DFT results

At the r²SCAN level, the (110) surface of SrTiVO5 [C2/c] (ending in O over SrV) shows an outward shift δz of outer O atoms with respect to mid-slab of -0.32 Å. According to r²SCAN, the (010) facet of Sr$_{3}$CaGe$_{2}$ [Ibam] (Sr termination above Ge) has an outward shift δz of outer Sr atoms with respect to mid-slab of -0.15 Å. According to r²SCAN, the (001) facet of AgTaS$_{3}$ [Cmcm] (half a layer of Ag termination above S) has an outward shift δz of outer Ag atoms with respect to mid-slab of -1.11 Å. At the r²SCAN level, the (10-10) facet of Cr$_{6}$C$_{2}$N [P-31m] (half a layer of Cr$_{2}$N termination above Cr$_{2}$C) shows an outward shift δz of outer Cr atoms with respect to mid-slab of -0.15 Å and an outward shift δz of outer N atoms with respect to mid-slab of -0.02 Å. At the r²SCAN level, the (10-1) surface of SrTaF7 [P21/m] (ending in F over 2 F) shows an outward shift δz of outer F atoms with respect to mid-slab of -0.19 Å. At the r²SCAN level, the (0001) facet of Ba$_{4}$Sr$_{8}$Ca [R-3m] (Ba termination above Sr, Sr, Sr, Ba and Sr) shows an outward shift δz of outer Ba atoms with respect to mid-slab of 0.13 Å. At the r²SCAN level, the (001) facet of BaLa$_{2}$Ta$_{2}$N$_{6}$ [I4/mmm] (half a layer of Ba termination above 2 N) shows an outward shift δz of outer Ba atoms with respect to mid-slab of -0.38 Å. At the r²SCAN level, the (10-10) surface of AgIrSbO6 [P-31c] (ending in half a plane of Ag2O4 over IrSb) shows an outward shift δz of outer Ag atoms with respect to mid-slab of -0.16 Å. According to r²SCAN, the (10-10) facet of ytterbium oxide selenide (Yb$_{2}$O$_{2}$Se) [P-3m1] (half a layer of Se termination above YbO) has an outward shift δz of outer Se atoms with respect to mid-slab of 0.33 Å. According to r2SCAN+rVV10, the (130) facet of Sr$_{2}$ZnAsP [Cmc2$_{1}$] (Sr termination above Zn) has an outward shift δz of outer Sr atoms with respect to mid-slab of 0.10 Å. According to r²SCAN, the (001) facet of KAsOF$_{4}$ [P2$_{1}$/c] (2 F termination above KF) has an outward shift δz of outer F atoms with respect to mid-slab of -0.01 Å. At the r²SCAN level, the (100) facet of kukharenkoite-(La) (Ba$_{2}$La(CO$_{3}$)$_{3}$F) (2 O termination above O) shows an outward shift δz of outer O atoms with respect to mid-slab of -0.13 Å.